We ran r²SCAN on HfNi2Si2 (P4/nmm, No. 129) and found that its stiffness matrix element C11 is 290 GPa, its stiffness matrix element C12 is 114 GPa, its stiffness matrix element C13 is 175 GPa, its stiffness matrix element C33 is 226 GPa, its stiffness matrix element C44 is 93.2 GPa and its stiffness matrix element C66 is 99.7 GPa.